Simulation summary

DFT-r2SCAN run on a-Si25.1Ba8.9Na4.6O61.4 (remark: a learned potential made the glass) finished: static k value = 7.41
DFT-r2SCAN run on a-B18Al12.8Y9.2O60 (remark: a learned potential made the glass) finished: static k value = 8.26
DFT-r2SCAN run on a-Zn19.7In13.2Si6Al3.8O57.3 (remark: a learned potential made the glass) finished: static k value = 12.1
r2SCAN with HSE06's shift run on a-Te0.8Si0.14Sb0.06 (remark: a learned potential made the glass) finished: refractive index at 1550 nm = 4.145
DFT-HSE06 run on a-Si28.5Al5.8O65.7 (remark: a learned potential made the glass) finished: calculated band gap including tail states = 6.05 eV
r2SCAN with HSE06's shift run on amorphous Si84Al16 oxynitride with 60% N (remark: a learned potential made the glass) finished: calculated Tauc-plot optical bandgap = 4.90 eV, refractive index at 633 nm = 1.859
r2SCAN with HSE06's shift run on amorphous Ge44S32Te24 (remark: a learned potential made the glass; this method failed a lab check: Tauc gap, between like materials) finished: calculated Tauc-plot optical bandgap = 0.842 eV
DFT-r2SCAN run on a-In12.6Zn11.8Zr9.1Hf5.9O60.6 (remark: a learned potential made the glass) finished: static k value = 19.1
DFT-r2SCAN run on a-Zr23.8Mg21.1O27.5N27.5 (remark: a learned potential made the glass) finished: static k value = 19.0
DFT-HSE06 run on amorphous Mg65Si35 oxide (remark: a learned potential made the glass) finished: calculated band gap including tail states = 5.25 eV
DFT-r2SCAN run on amorphous Nb17Zr17Te66 oxide (remark: a learned potential made the glass) finished: static k value = 20.1
DFT-r2SCAN run on amorphous Al58Lu29Si13 oxide (remark: a learned potential made the glass) finished: static k value = 9.08
DFT-r2SCAN run on a-Sn17.9In11.3Al7.3O63.6 (remark: a learned potential made the glass) finished: static k value = 13.5
DFT-r2SCAN run on FeSiB metallic glass (atomic ratio Fe:Si:B = 64:13:23) (remark: a learned potential made the glass) finished: density = 6.792 g/cm^3, mean coordination = 11.8, mean nearest-neighbour bond distance = 2.432 Å, formation energy per atom = -0.0509 eV per atom
r2SCAN with HSE06's shift run on a-BCN:H (24 at.% B, 47 at.% C, 11 at.% N and 18 at.% H, 2.899 g/cm3) (remark: a learned potential made the glass; this method failed a lab check: refractive index) finished: refractive index at 633 nm = 2.644
DFT-r2SCAN run on amorphous Hf79La13Y8 oxide (remark: a learned potential made the glass) finished: static k value = 20.4
DFT-r2SCAN run on a-Hf8.6Ta8.6Zr7.7Si7O68.1 (remark: a learned potential made the glass) finished: static k value = 15.6
r2SCAN+rVV10 run on a-Si0.38Te0.32Sb0.3 (remark: a learned potential made the glass) finished: density = 4.753 g/cm^3, modulus of elasticity in tension = 34.1 GPa, mean coordination = 3.13, mean nearest-neighbour bond distance = 2.614 Å, formation energy per atom = 0.0979 eV per atom
DFT-r2SCAN run on a-In23.1Sn10.2Ga4.6O62 (remark: a learned potential made the glass) finished: static k value = 15.2
r2SCAN with HSE06's shift run on a-Al18.7Y15.2Hf5.1O61 (remark: a learned potential made the glass) finished: calculated Tauc-plot optical bandgap = 5.83 eV, refractive index at 633 nm = 1.881
r2SCAN with HSE06's shift run on a-GeSiTeSe (atomic ratio Ge:Si:Te:Se = 29:13:42:16) (remark: a learned potential made the glass; this method failed a lab check: Tauc gap, between like materials) finished: calculated Tauc-plot optical bandgap = 0.820 eV
r2SCAN+rVV10 run on amorphous Zn55Sn31Ga9In5 oxide (remark: a learned potential made the glass) finished: density = 6.082 g/cm^3, modulus of elasticity in tension = 106 GPa, average cation coordination number = 4.88, mean nearest-neighbour bond distance = 2.022 Å, formation energy per atom = -1.70 eV per atom
r2SCAN+rVV10 run on a-Si:H (88 at.% Si and 12 at.% H, 2.281 g/cm3) (remark: a learned potential made the glass) finished: modulus of elasticity in tension = 105 GPa, mean coordination = 4.02, mean nearest-neighbour bond distance = 2.341 Å, formation energy per atom = 0.248 eV per atom, hydrostatic pressure P = 2.3 GPa
DFT-r2SCAN run on a-MoSiP (atomic ratio Mo:Si:P = 57:18:25) (remark: a learned potential made the glass) finished: density = 7.588 g/cm^3, mean coordination = 10.8, mean nearest-neighbour bond distance = 2.735 Å, formation energy per atom = -0.232 eV per atom
DFT-r2SCAN run on a-Si23.6B11.6O64.7 (remark: a learned potential made the glass) finished: static k value = 3.59
DFT-r2SCAN run on a-WN (atomic ratio W:N = 73:27) (remark: a learned potential made the glass) finished: density = 16.56 g/cm^3, mean coordination = 10.3, mean nearest-neighbour bond distance = 2.703 Å, formation energy per atom = 0.139 eV per atom
DFT-r2SCAN run on amorphous Si63Al25Ba12 oxynitride with 36% N (remark: a learned potential made the glass) finished: static k value = 9.06
r2SCAN+rVV10 run on a-Zn17.4Al13.5Ga12.6O56.5 (remark: a learned potential made the glass) finished: density = 4.546 g/cm^3, modulus of elasticity in tension = 108 GPa, average cation coordination number = 4.27, mean nearest-neighbour bond distance = 1.886 Å, formation energy per atom = -2.25 eV per atom
r2SCAN+rVV10 run on amorphous Hf59La41 oxide (remark: a learned potential made the glass) finished: density = 8.028 g/cm^3, modulus of elasticity in tension = 110 GPa, average cation coordination number = 6.64, mean nearest-neighbour bond distance = 2.283 Å, formation energy per atom = -3.76 eV per atom
r2SCAN with HSE06's shift run on a-AsSbTe (atomic ratio As:Sb:Te = 22:40:38) (remark: a learned potential made the glass; this method failed a lab check: Tauc gap, between like materials) finished: calculated Tauc-plot optical bandgap = 0.567 eV
DFT-r2SCAN run on amorphous Al77P23 oxide (remark: a learned potential made the glass) finished: static k value = 6.86
r2SCAN+rVV10 run on a-Y22.7Ta9.7Al3.6O63.9 (remark: a learned potential made the glass) finished: density = 6.124 g/cm^3, modulus of elasticity in tension = 116 GPa, average cation coordination number = 6.19, mean nearest-neighbour bond distance = 2.191 Å, formation energy per atom = -3.59 eV per atom